Computed values

## gas-phase DEA reaction AlBrI₂ + e⁻ → AlI₂⁻ + Br
r2SCAN-D4//ωB97X-D3(BJ) results
remark: not checked against measurements
thermochemical onset at 0 K: 1.65 eV

## loss of H⁻ from AlHI₂ on gas-phase electron attachment to leave neutral AlI₂
r2SCAN-D4//ωB97X-D3(BJ) results
remark: not checked against measurements
thermochemical onset at 0 K: 2.53 eV

## gas-phase dissociative ionization e⁻ + Ge(vinyl)4 → Ge(vinyl)3⁺ + C2H3 + 2 e⁻
PBE0-D3(BJ)//ωB97X-D3(BJ) results
remark: not checked against measurements
thermochemical onset at 0 K: 9.62 eV

## gas-phase dissociative ionization e⁻ + InMe3(NMe3) → InMe2(NMe3)⁺ + CH3 + 2 e⁻
PBE0-D3(BJ)//ωB97X-D3(BJ) results
remark: not checked against measurements
thermochemical onset at 0 K: 7.64 eV